First-principles data

| crystal | symmetry | system | method | average volume per atom [Å^3/atom] |
|---|---|---|---|---|
| FeCr2S2Se2 | C2/m | +0.8% (001) biaxial strain | MACE-MPA-0 (machine-learned potential) | 18.0 |
| Zn3Sb2 (trizinc diantimonide) | Pn-3m | - | SevenNet-l3i5 (machine-learned potential) | 25.5 |